Task: estimate the DFT-PBEsol result for Y3BiMgSe3 (Pm-3m).
Answer: shear modulus 32 GPa and tensile modulus 82 GPa

Task: estimate the r²SCAN+U result for NaMoO2 (P63/mmc).
Answer: shear modulus 48 GPa and tensile modulus 125 GPa

Task: estimate the DFT-r2SCAN result for InS (Pnnm).
Answer: shear modulus 15 GPa and tensile modulus 38 GPa

Task: estimate the DFT-PBEsol result for CaPd4Te2 (P4_2/mnm).
Answer: shear modulus 34 GPa and tensile modulus 92 GPa

Task: estimate the r²SCAN+U result for Ga2Ti3V2O12 (C2/m).
Answer: shear modulus 46 GPa and tensile modulus 121 GPa

Task: estimate the r²SCAN+U result for FeF4 (R-3c).
Answer: shear modulus 19 GPa and tensile modulus 46 GPa

Task: estimate the DFT-r2SCAN result for Li5Cu2Al2 (P-3m1).
Answer: shear modulus 30 GPa and tensile modulus 73 GPa

Task: estimate the r²SCAN+rVV10 result for Sc2OsC2 (Pnma).
Answer: shear modulus 96 GPa and tensile modulus 239 GPa